| Crystal | Space group | Case | Method | Remark | Result |
|---|---|---|---|---|---|
| Al | Fm-3m, no. 225 | random substitution of aluminum by magnesium, 25.0 per 100 lattice sites | r2SCAN on PBEsol geometries | - | approximate percentage of the projected density of states at E_F on Al atoms 80 %; approximate percentage of the projected density of states at E_F on Mg atoms 20 % |
| RuSi | Pm-3m, no. 221 | random substitution of silicon by chlorine, 6.1 per 100 lattice sites, or 12% of the Si sites | r2SCAN on PBEsol geometries | - | approximate percentage of the projected density of states at E_F on Si atoms 9 %; approximate percentage of the projected density of states at E_F on Ru atoms 84 %; approximate percentage of the projected density of states at E_F on Cl atoms 7 % |
| TiSi2 | Fddd, no. 70 | random substitution of titanium by hafnium, 6.2 per 100 lattice sites, or 19% of the Ti sites | r2SCAN on PBEsol geometries | - | approximate percentage of the projected density of states at E_F on Ti atoms 71 %; approximate percentage of the projected density of states at E_F on Si atoms 19 %; approximate percentage of the projected density of states at E_F on Hf atoms 10 % |
| ZrAl | Cmcm | antisite disorder, long-range order parameter 0.00, where 1 is ordered and 0 random | r2SCAN on PBEsol geometries | the lattice partly rebuilt itself on relaxing; a cell changed shape, which a film might not allow | approximate percentage of the projected density of states at E_F on Zr atoms 93 %; approximate percentage of the projected density of states at E_F on Al atoms 7 % |